Computed values

Ti2NbC (space group C2/m), (110) surface, 10.3 Å film by HISS → work function Φ 3.13 eV
(10$\bar{1}$0) SrAu$_{3}$ surface (space group R$\bar{3}$m, #166), 12.1 Å film by HISS → work function Φ 3.69 eV
Ca$_{3}$Mg$_{2}$In$_{2}$, film, in (001) orientation,, about 10 Å thick (on the ordered crystal's own axes) by HSE06 → work function Φ 2.48 eV
(11$\bar{2}$0) V$_{3}$Mo$_{2}$ surface (space group R$\bar{3}$m, #166), 6.3 Å film by r²SCAN+SOC → work function Φ 4.76 eV
(110) Hf$_{3}$RuZn$_{2}$ surface (space group P4/mmm, #123), 9.1 Å film by r²SCAN+SOC → work function Φ 4.36 eV
(110) MnPd$_{3}$Al$_{4}$ surface (space group P4/mmm, #123), 4.2 Å film by HSE12 → work function Φ 4.75 eV
(010) Au$_{3}$Cu$_{2}$In surface (space group Cmmm, #65), 6.5 Å film by r²SCAN+SOC (remark: doubtful) → work function Φ 4.54 eV
(110) Sc$_{4}$AgZn surface (space group P4/mmm, #123), 9.2 Å film by r2SCAN → work function Φ 3.23 eV
Ru2CoAl2 (space group I4/mmm), (001) surface, 21.1 Å film by HISS → work function Φ 3.30 eV
(001) Au$_{2}$Cu$_{3}$ surface (space group Immm, #71), 14.6 Å film by HSE06 → work function Φ 4.76 eV
SrPdMnGe2 (space group I-4m2), (100) surface, 6.4 Å film by r2SCAN → work function Φ 3.59 eV
(101) NiAu$_{4}$Cu$_{5}$ surface (space group P4/mmm, #123), 11.0 Å film by r²SCAN+rVV10 → work function Φ 4.89 eV
(10$\bar{1}$0) Y$_{3}$Ni$_{2}$AuIn$_{3}$ surface (space group P$\bar{6}$2m, #189), 6.5 Å film by vdW-DF2 → work function Φ 3.68 eV
(101) Pd$_{4}$AuCu surface (space group P4/mmm, #123), 10.7 Å film by r²SCAN+SOC → work function Φ 4.85 eV
(001) NbSn$_{2}$ surface (space group I4/mmm, #139), 18.5 Å film by SOGGA → work function Φ 3.89 eV
(11$\bar{2}$0) HfZrSbAs surface (space group P$\bar{6}$m2, #187), 9.7 Å film by SCAN+rVV10 → work function Φ 4.08 eV
PtAg3Zn4, (110) film, about 8 Å thick by GAM → work function Φ 4.26 eV
Gd2AgZn (space group P4/mmm), (110) surface, 7.6 Å film by r2SCAN → work function Φ 3.40 eV
(010) Ca$_{3}$Ni$_{2}$Ga$_{3}$ surface (space group C2/m, #12), 4.1 Å film by HSEsol → work function Φ 2.47 eV
(001) SrMgGe surface (space group Pnma, #62), 12.7 Å film by PBEsol → work function Φ 2.41 eV
(110) HfAuIn surface (space group I4/mmm, #139), 4.8 Å film by r²SCAN+SOC → work function Φ 4.27 eV
ZrVTe$_{4}$, substitutional Br on the Te site (next to 1 V and 2 Zr) in a sheet, 1 in 24 by r2SCAN → work function Φ 5.24 eV
Y6Ru5Ag, (001) film, about 7 Å thick ({110} on the underlying cubic axes) by HISS → work function Φ 3.77 eV
(100) FeNi$_{5}$Ga$_{2}$ surface (space group I4/mmm, #139), 3.7 Å film by HSE06 (remark: doubtful) → work function Φ 4.20 eV